Computed values

compound & space group & functional & Debye characteristic temperature from elastic data [K] \\
\hline
CdPd & P4/mmm, #123 & PBEsol & 268.0 \\
Pb3Se4Sr & Pm-3m, #221 & PBEsol & 207.8 \\